* gas-phase reaction CH3CH2NCH2 → CH2NCH2 + CH3: a collision-limit estimate on ωB97M-V//PBE0-D3(BJ) with Lindemann falloff (remark: not checked against measurements) log k upper limit (base 10, k in s⁻¹) at 300 °C and 100 Pa N2 -11.4
* gas-phase reaction Cu(iPr-amd) → Cu + iPr-amd, iPr-amd: N,N'-diisopropylacetamidinate: a collision-limit estimate on CCSD(T)//PBE0-D3(BJ) with Lindemann falloff (remark: not checked against measurements; the program warned about an electronic state) log k upper limit (base 10, k in s⁻¹) at 300 °C and 100 Pa N2 -9.6